First-principles data

Compound & Symmetry & System & Functional & Remark & Result \\
\hline
Mo3WS6Te2 & P3m1, No. 156 & ε_biax = +2.4% in the (0001) plane, all other strains zero & rVV10 & - & energy relative to the unstrained structure 15.86 meV atom⁻¹; average in-plane normal stress (+ tensile, − compressive) 4.931 GPa \\
Sn2NiRuNb2 & I-42d, No. 122 & - & GGA-PBEsol & - & calculated band-gap energy 0.2 eV \\
AlGaInP3 & Pmm2, No. 25 & at the lattice parameters of InGaAlAs3 & r²SCAN+D4 & - & calculated band-gap energy 1.3 eV \\
BaMgAg2Al & Imm2 & - & r²SCAN & doubtful: it relaxed to a cell whose proportions differ from the given one's by over 8% & E_form -0.2 eV per atom \\